According to LDA (VWN), K2TaNbO6 in Fm-3m (remark: doubtful: it includes the strain energy of another functional's geometry) has a ΔE_mix vs. Pm-3m KTaO3 and Pm-3m KNbO3 of 0.380 meV per atom.